Calculations on AsCuLi2 [F-43m, No. 216] with RPA@r²SCAN yield a formation energy of -0.6 eV per atom.
Calculations on Cl5Cs2Sc [P4/mmm, No. 123] with r²SCAN+D3(BJ)-ATM+SOC yield a formation energy of -2.5 eV per atom.
With mBEEF, we obtain for AsLiPb [P4/nmm, No. 129] a formation energy of -0.4 eV per atom.
Calculations on Ga3InP3Sb [Pm, No. 6] with BEEF-vdW yield a formation energy of -0.2 eV per atom.
With r²SCAN+rVV10, we obtain for Ba3S4Sb2Te2 [R-3m, No. 166] a formation energy of -1.4 eV per atom.
Calculations on N4NbRuV2 [P3m1, No. 156] with PET-MAD-S 1.6 (machine-learned potential) yield a formation energy of -0.8 eV per atom.
Calculations on As3In5Sb2 [R3m, No. 160] with vdW-DF3-opt1 (remark: doubtful: it includes the strain energy of another functional's geometry) yield a formation energy of -0.1 eV per atom.
Calculations on CdMg2Pd3Zn2 [Immm, No. 71] with r²SCAN yield a formation energy of -0.5 eV per atom.
With HSE, we obtain for GeHf2Nb2Si [P4mm, No. 99] a formation energy of -0.3 eV per atom.
Calculations on Hf2Se3Te3Zr [P31m, No. 157] with HSE06+D3(BJ) (remark: doubtful: it includes the strain energy of another functional's geometry) yield a formation energy of -1.2 eV per atom.
With GGA-PBEsol, we obtain for AgGaSc2 [Fm-3m, No. 225] a formation energy of -0.5 eV per atom.
With GGA-PBEsol, we obtain for AgInSTe [I212121] a formation energy of -0.3 eV per atom.
Calculations on F6GeLiNa [P312, No. 149] with HSE yield a formation energy of -2.9 eV per atom.
With vdW-DF, we obtain for As2Mn3O2Sr2 [I-4m2, No. 119] (remark: doubtful: it includes the strain energy of another functional's geometry) a formation energy of -1.6 eV per atom.
With r²SCAN, we obtain for AlInPd2 [P63/mmc, No. 194] a formation energy of -0.7 eV per atom.
Calculations on BGaIn2Sb4 [Pmm2, No. 25] with optB88-vdW (remark: doubtful: it includes the strain energy of another functional's geometry) yield a formation energy of 0.1 eV per atom.